Computed values

crystal, symmetry, system, experiment, functional, remark, net spin moment [Bohr magnetons per atom]
LaFeO3, Pm-3m, -, "LaFeO3 (orthorhombic perovskite, Pnma): saturation moment per atom 0.0088 μB (single crystal, in a saturating field, weak ferromagnetic moment of canted antiferromagnet, bulk)", DFT-PBEsol, -, 0.5
FePtNiCu, I-4m2, -, -, DFT (r2SCAN), -, 1.0
Pd2Pt2NiCu3, P4mm, 1 + 1 superlattice, -, hybrid DFT (HSE06), -, 0.2
Gd3GaO, Pm-3m, -, -, hybrid DFT (HSE06), "doubtful: the run may have ended in a false, metastable or unconverged electronic or spin state", 4.4
CrRu2Ga2, I4/mmm, -, -, hybrid DFT (HSE06), -, 0.5
CrFeCoRu, I-4m2, 3/3 superlattice, -, DFT (r2SCAN), doubtful, 0.6
Ti2Fe2Ni2GaAl, P-4m2, -, -, DFT (r2SCAN), -, 0.2
Fe2RbSe2, I4/mmm, -, -, DFT (r2SCAN), -, 1.3
Zr2Fe3W, R-3m, -, -, DFT-PBEsol, -, 0.3
VPt2Ga, P6_3/mmc, -, -, mBEEF, -, 0.3
MnFeNi4GaSi, P4mm, 2/2 superlattice, -, hybrid DFT (HSE06), -, 1.1
MnRhZn2, P4/mmm, -, -, HSEsol, -, 1.1
Co6NiPt, P4/mmm, 1/1 superlattice, -, HSE12, -, 1.6
Gd3InO, Pm-3m, -, -, DFT-PBEsol, -, 4.2
W2Co5Ir5, Pmmm, 1/1 superlattice, -, OFR2, -, 0.2
TaTiCo6, I4mm, 1 + 1 superlattice, -, DFT (LDA), -, 0.1
Nb2CoIrNi8, Pmn2_1, 2/2 superlattice, -, DFT-PBEsol, -, 0.2
CrMnAsP, Pm, 1/1 superlattice, -, DFT (LDA), -, 0.7
Sr2FeCuO4, Amm2, 1/1 superlattice, -, r²SCAN+rVV10, -, 0.5
AmI3, P63/m, -, -, DFT (r2SCAN), -, 1.5
Fe3Pt4Ni, I4/mmm, -, -, hybrid DFT (HSE06), "doubtful: the cells may be in different spin or electronic states, so their differences needn't come from the stated change", 1.6
PtMn2Ni2, P4/m, 1/1 superlattice, -, PBEsol+SOC, -, 1.7
NbVTe4, P-3m1, 2/2 superlattice, -, rev-vdW-DF2, -, 0.1
Mn2C, I4/mcm, -, -, DFT-PBEsol, -, 0.2
GdGa2, P6/mmm, -, -, DFT (r2SCAN), -, 2.4
Ca2Eu2As2O, I4/mmm, 1/1 superlattice, -, hybrid DFT (HSE06), -, 2.0
1T-VTe2, -, -, -, r²SCAN+D3(BJ), -, 0.4
Hf8VMo, P2_1/m, 2/2 superlattice, -, DFT (r2SCAN), -, 0.2
Mo2CoNi, I4/mmm, -, -, SCAN+rVV10, -, 0.2
Ca2Mn2SbAsH2, P4mm, 1/1 superlattice, -, DFT-PBEsol, not the ground state, 0.5
Ti4CrWAl2Ga2, P2/m, 2/2 superlattice, -, DFT (r2SCAN), -, 0.3
rutile VO2, P42/mnm, -, -, TASK, -, 0.3